Calculated properties

* ZrBrCl in R3m, nanosheet, 4-layer stack: BEEF-vdW theoretical E_gap 0.00 eV
* AgAuCu4Ga2Te8 in Imm2: HSE06 theoretical E_gap 0.00 eV
* InPd4La2Ge3 in P-4m2: r²SCAN+SOC density of states within about 0.4 eV of the Fermi energy 0.548 states/eV per atom
* PtTi6Ge2 in P-62m, (10-10) face, film 6.2 angstroms in thickness: HSE06 theoretical E_gap 0.00 eV